At the r²SCAN-D4//ωB97X-D3(BJ) level, the gas-phase dissociative ionization e⁻ + InCl2(NEtMe) → InCl(NEtMe)⁺ (rearranged) + Cl + 2 e⁻ (remark: not checked against measurements) shows a thermodynamic threshold (T = 0 K) of 10.86 eV. According to ωB97M-V//ωB97X-D3(BJ), dissociative electron capture by Ag(NH₃) in the gas phase to form Ag⁻ and NH₃ (remark: not checked against measurements) has a thermodynamic threshold (T = 0 K) of -0.85 eV. At the ωB97M-V//ωB97X-D3(BJ) level, the gas-phase dissociative electron attachment e⁻ + Ga(O)H → GaH⁻ + O (remark: not checked against measurements) shows a thermodynamic threshold (T = 0 K) of 4.11 eV. At the B2GP-PLYP-D3(BJ)//ωB97X-D3(BJ) level, the gas-phase dissociative electron attachment e⁻ + CMe → C + CH3⁻ (remark: not checked against measurements) shows a thermodynamic threshold (T = 0 K) of 3.65 eV. At the B2GP-PLYP-D3(BJ)//ωB97X-D3(BJ) level, the gas-phase ion-pair formation e⁻ + ZnCl(hfac) → Zn(hfac)⁺ + Cl⁻ + e⁻ (hfac: hexafluoroacetylacetonato) (remark: not checked against measurements) shows a thermodynamic threshold (T = 0 K) of 8.73 eV. According to ωB97M-V//ωB97X-D3(BJ), the gas-phase dissociative electron attachment e⁻ + Fe(allyl) → Fe⁻ + allyl (remark: not checked against measurements; unsure, as CCSD(T) disagrees; a ground state's spin is unsure) has a thermodynamic threshold (T = 0 K) of 0.98 eV. At the CCSD(T)//ωB97X-D3(BJ) level, the gas-phase dissociative ionization e⁻ + i-C4H10 → tBu⁺ + H + 2 e⁻ (parent molecule: isobutane) shows a thermodynamic threshold (T = 0 K) of 10.90 eV. At the B2GP-PLYP-D3(BJ)//ωB97X-D3(BJ) level, the gas-phase dissociative electron attachment e⁻ + HfCl3(OPh) → HfCl2(OPh)⁻ + Cl (remark: not checked against measurements) shows a thermodynamic threshold (T = 0 K) of 4.12 eV. At the B2GP-PLYP-D3(BJ)//ωB97X-D3(BJ) level, the electron-impact fragmentation of Cr(PF₃)₃ gas into the positive ion Cr(PF₃)₂⁺ and the negative ion PF₃⁻ (remark: not checked against measurements; a ground state's spin is unsure) shows a thermodynamic threshold (T = 0 K) of 6.82 eV. At the ωB97M-V//ωB97X-D3(BJ) level, the gas-phase ion-pair formation e⁻ + CuCl(C2H4) → Cu(C2H4)⁺ + Cl⁻ + e⁻ (remark: not checked against measurements) shows a thermodynamic threshold (T = 0 K) of 7.36 eV. At the ωB97M-V//ωB97X-D3(BJ) level, the gas-phase dissociative electron attachment e⁻ + AlH(OMe)2 → Al(OMe)2⁻ + H (remark: not checked against measurements) shows a thermodynamic threshold (T = 0 K) of 2.16 eV. At the r²SCAN-D4//ωB97X-D3(BJ) level, dissociative ionization of gaseous ReO₂F₃ into ReO₂F₂ + F⁺ + 2 e⁻ by electron impact (remark: not checked against measurements) shows a thermodynamic threshold (T = 0 K) of 21.96 eV. According to B2GP-PLYP-D3(BJ)//ωB97X-D3(BJ), the gas-phase dissociative ionization e⁻ + RhCp(CO)(PH3) → RhCp(PH3) + CO⁺ + 2 e⁻ (remark: not checked against measurements; a ground state's spin is unsure) has a thermodynamic threshold (T = 0 K) of 16.90 eV. At the r²SCAN-D4//ωB97X-D3(BJ) level, the gas-phase dissociative electron attachment e⁻ + GeMe3(SMe) → GeMe2(SMe)⁻ + CH3 (remark: not checked against measurements) shows a thermodynamic threshold (T = 0 K) of 1.43 eV. At the ωB97M-V//ωB97X-D3(BJ) level, the reaction Al(SiH₃)Cl₂(g) + e⁻ → AlCl₂⁺(g) + SiH₃(g) + 2e⁻ (remark: not checked against measurements) shows a thermodynamic threshold (T = 0 K) of 10.80 eV. At the B2GP-PLYP-D3(BJ)//ωB97X-D3(BJ) level, the gas-phase dissociative ionization e⁻ + Fe(PF3)3 → Fe(PF3)2 + PF3⁺ + 2 e⁻ (remark: not checked against measurements; spin-contaminated) shows a thermodynamic threshold (T = 0 K) of 12.99 eV. At the PBE0-D3(BJ)//ωB97X-D3(BJ) level, the gas-phase dissociative electron attachment e⁻ + SbCl2(NCO) → SbCl(NCO) + Cl⁻ (remark: not checked against measurements) shows a thermodynamic threshold (T = 0 K) of -0.14 eV. At the r²SCAN-D4//ωB97X-D3(BJ) level, the gas-phase ion-pair formation e⁻ + IrCp(cod) → IrCp⁻ + cod⁺ + e⁻ (cod: 1,5-cyclooctadiene) (remark: not checked against measurements) shows a thermodynamic threshold (T = 0 K) of 12.31 eV. According to PBE0-D3(BJ)//ωB97X-D3(BJ), the gas-phase dissociative ionization e⁻ + SiI(OMe)3 → SiI(OMe)2⁺ + OCH3 + 2 e⁻ (remark: not checked against measurements) has a thermodynamic threshold (T = 0 K) of 11.43 eV. At the PBE0-D3(BJ)//ωB97X-D3(BJ) level, the gas-phase dissociative ionization e⁻ + CH2=C=O → CO⁺ + CH2 + 2 e⁻ (parent molecule: ketene) shows a thermodynamic threshold (T = 0 K) of 17.59 eV. At the B2GP-PLYP-D3(BJ)//ωB97X-D3(BJ) level, the gas-phase dissociative electron attachment e⁻ + CoCp(PH3) → Co(PH3)⁻ (rearranged) + Cp (remark: not checked against measurements) shows a thermodynamic threshold (T = 0 K) of 3.38 eV. According to r²SCAN-D4//ωB97X-D3(BJ), the gas-phase dissociative ionization e⁻ + F3NO → NF3⁺ + O + 2 e⁻ (remark: not checked against measurements) has a thermodynamic threshold (T = 0 K) of 15.56 eV. According to CCSD(T)//ωB97X-D3(BJ), dissociative ionization of gaseous GeH₂(OH₂) into GeH(OH₂) + H⁺ + 2 e⁻ by electron impact (remark: not checked against measurements) has a thermodynamic threshold (T = 0 K) of 16.61 eV. According to CCSD(T)//ωB97X-D3(BJ), ion-pair production in the gas phase (e + IrOI → IrI⁺ + O⁻ + e) (remark: not checked against measurements; some of this molecule's thresholds have a large triples correction; a ground state's spin is unsure) has a thermodynamic threshold (T = 0 K) of 12.14 eV. At the B2GP-PLYP-D3(BJ)//ωB97X-D3(BJ) level, the gas-phase dissociative electron attachment e⁻ + B(NMe2) → B⁻ + NMe2 (remark: not checked against measurements) shows a thermodynamic threshold (T = 0 K) of 4.91 eV. At the PBE0-D3(BJ)//ωB97X-D3(BJ) level, dissociative ionization of gaseous TaS₂ into TaS + S⁺ + 2 e⁻ by electron impact (remark: not checked against measurements; a ground state's spin is unsure) shows a thermodynamic threshold (T = 0 K) of 15.84 eV. At the PBE0-D3(BJ)//ωB97X-D3(BJ) level, the gas-phase ion-pair formation e⁻ + MoCl3(OiPr) → MoCl2(OiPr)⁺ + Cl⁻ + e⁻ (remark: not checked against measurements) shows a thermodynamic threshold (T = 0 K) of 7.64 eV. At the PBE0-D3(BJ)//ωB97X-D3(BJ) level, the gas-phase dissociative electron attachment e⁻ + C2HCl3 → CCl2⁻ + CHCl (parent molecule: trichloroethylene) (remark: not checked against measurements; a ground state's spin is unsure) shows a thermodynamic threshold (T = 0 K) of 4.33 eV. According to PBE0-D3(BJ)//ωB97X-D3(BJ), the gas-phase dissociative electron attachment e⁻ + GeMe3(O2CH) → GeMe2(O2CH) + CH3⁻ (remark: not checked against measurements) has a thermodynamic threshold (T = 0 K) of 3.47 eV. According to B2GP-PLYP-D3(BJ)//ωB97X-D3(BJ), the gas-phase dissociative ionization e⁻ + PdCl2(PMe3) → PdCl2 + PMe3⁺ + 2 e⁻ (remark: not checked against measurements) has a thermodynamic threshold (T = 0 K) of 11.19 eV. According to PBE0-D3(BJ)//ωB97X-D3(BJ), the gas-phase dissociative ionization e⁻ + Ir(O)H2 → Ir(O)H + H⁺ + 2 e⁻ (remark: not checked against measurements) has a thermodynamic threshold (T = 0 K) of 16.49 eV. According to B2GP-PLYP-D3(BJ)//ωB97X-D3(BJ), ion-pair production in the gas phase (e + CuHF → CuF⁺ + H⁻ + e) (remark: not checked against measurements) has a thermodynamic threshold (T = 0 K) of 11.75 eV.